Simulation summary

the Σ11 (995)/(-3 -3 13)[1-10] asymmetric tilt grain boundary in fcc Cu
functional: r2SCAN
remark: may depend on the cell's size
radius of the largest interstitial hole, to the nearest nucleus: 1.99 Å